First-principles data

With hybrid DFT (HSE06), we obtain for a La–H defect pair (La_{Al}–Hᵢ) in α-aluminium oxide (space group R3̄c, No. 167) (charge 0, spin 1/2, about C1 symmetry, nucleus: La with 9 O at 2.14 to 2.89 Å and 1 H at 2.82 Å, part of the defect, 2.82 Å from the atom with the most spin) (remark: this charge is never the stable one; the isotropic part lacks core polarization) a smallest-magnitude principal value of the ¹³⁹La hyperfine tensor of -10.1 MHz, a lanthanum-139 principal hyperfine constant A_2 (second largest in magnitude) of -10.6 MHz and a principal ¹³⁹La hyperfine coupling of largest magnitude of -12.8 MHz. Calculations on a Ge–N defect pair (Ge_{La}–N_{O}) in A-type lanthanum(III) oxide (charge +3, spin 1/2, on the O site with 4 La at a mean 2.39 Å, about C1 symmetry, nucleus: La with 6 O at 2.29 to 2.76 Å and 1 N at 2.71 Å, 2.71 Å from the atom with the most spin) with hybrid DFT (HSE06) (remark: the isotropic part lacks core polarization) yield a smallest-magnitude principal value of the ¹³⁹La hyperfine tensor of 2.49 MHz, a lanthanum-139 principal hyperfine constant A_2 (second largest in magnitude) of -8.54 MHz and a principal ¹³⁹La hyperfine coupling of largest magnitude of -10.6 MHz.